Mg₃S₂Se (space group Cc) / HSE06 / calculated energy gap: 4.07 eV
Eu2MgSi2O7 (space group P-421m), La substituting for Eu, 1 in 8 / PBEsol / substitution energy E_sub: 0.80 eV